Computed values

[r²SCAN+rVV10] monoclinic InTl3S2 in C2/m, #12: average volume per atom = 28.6 Å3/atom
[r²SCAN+rVV10] tetragonal FeZn23Cd8Te32 in P-42m, #111: average volume per atom = 29.6 Å3/atom
[r²SCAN+rVV10] monoclinic Ba4Ge2O in P21/m, #11: average volume per atom = 33.8 Å3/atom
[r²SCAN+U] Ca3Cr2Ti3O12 in Ia-3d: average volume per atom = 12.1 Å3/atom